Computed values

According to HSE06, Sn3Ca12SiO4 in Im-3m (remark: doubtful: it includes the strain energy of another functional's geometry) has an energy of mixing from Ca3SnO and Ca3SiO in the Pm-3m structure of 2.093 meV/atom.